Calculated properties

According to PBE+D3(BJ), rhombohedral AsPI6 [R3] (remark: doubtful) has a conduction-band effective mass of 0.46 mₑ.

At the PBEsol level, orthorhombic Zn5S2Se2Te [Imm2] shows a conduction-band effective mass of 0.11 mₑ.

According to PBEsol, rhombohedral Al8AsP3Sb4 [R3m] has a conduction-band effective mass of 0.18 mₑ.

According to PBEsol, rhombohedral Rb2O6IBr [R3m] has a conduction-band effective mass of 0.61 mₑ.

At the PBE level, monoclinic InGa3Se2S2 [Pm] shows a conduction-band effective mass of 0.14 mₑ.

At the PBEsol level, triclinic Ga2ScInO6 [P1] shows a conduction-band effective mass of 0.29 mₑ.

At the PBE level, monoclinic zinc tin trioxide [C2/m] shows a conduction-band effective mass of 0.25 mₑ.

At the PBE level, monoclinic ordered Mg0.6Zn0.4O [C2/m] shows a conduction-band effective mass of 0.28 mₑ.

At the r2SCAN level, MgCdS2O8 [Amm2] shows a conduction-band effective mass of 0.49 mₑ.

According to LDA, monoclinic ordered GeAs0.5P0.5 [Cm] (remark: doubtful: the gap is so narrow that the bands may be inverted) has a conduction-band effective mass of 0.13 mₑ.

According to LDA, Y4Hf3SnO14 [R-3m] has a conduction-band effective mass of 0.64 mₑ.

At the LDA level, monoclinic In2GaAl2As5 [Cm] shows a conduction-band effective mass of 0.04 mₑ.